Calculated properties

HSE06 (relaxed in HSE06) predicts that an interstitially incorporated O2 molecule in underdense amorphous InGaZnO4 (density 5.53 g cm⁻³) (at a site beside a void where it rests at charge 0 as a triplet O2 molecule, with O bonded to no metal, and O bonded to no metal) (remark: a learned potential made the glass; not checked against measurements, and a related check on crystals missed; one site in one model; includes a lasting rearrangement of the glass) has a transition level below conduction band (0/-1) of 0.51 eV and a transition level below conduction band (-1/-2) of 0.66 eV.